DFT results

crystal  space group  system  theory  remark  result
Al₄Ga₄P₅As₃  Cm  Sn_{P} (site 2 of 5), 1 in 10  r²SCAN  doubtful: the moment doesn't fit the electron count, so bands are partly filled on this k-mesh  net magnetic moment of the simulation cell (spin only) 0.556 μB; max. atomic spin moment ms 0.070 μB
demicheleite-(Cl) (BiSCl)  -  neutral v_{Bi}, 24-atom cell  PBE+D3  -  net magnetic moment of the simulation cell (spin only) 1 μB; max. atomic spin moment ms 0.071 μB
β-InSe  P63/mmc  neutral In vacancy, 32-atom cell  r2SCAN+D4  doubtful: the moment doesn't fit the electron count, so bands are partly filled on this k-mesh  net magnetic moment of the simulation cell (spin only) 0.557 μB; max. atomic spin moment ms 0.043 μB
half-Heusler SnNiZr  -  Cu_{Ni}, 25% Cu  PBEsol  doubtful  net magnetic moment of the simulation cell (spin only) 0.277 μB; max. atomic spin moment ms 0.025 μB
rock-salt CaS  -  P_{S}, 12.5% P  r²SCAN  -  net magnetic moment of the simulation cell (spin only) 1 μB; max. atomic spin moment ms 0.318 μB
Ba2HfZrO6  P4/mmm  N substituting for O (next to 2 Hf), 1 in 18  PBEsol  doubtful  net magnetic moment of the simulation cell (spin only) 1 μB
ZrSeF₂  P4/mmm  Sb_{Zr}, 1 in 8  revPBE  doubtful  net magnetic moment of the simulation cell (spin only) 0.000 μB; max. atomic spin moment ms 0.000 μB
HfGeO₄  Cmmm  neutral v_{Ge}, 48-atom cell  PBE  doubtful: the moment doesn't fit the electron count, so bands are partly filled on this k-mesh  net magnetic moment of the simulation cell (spin only) 3.035 μB; max. atomic spin moment ms 0.409 μB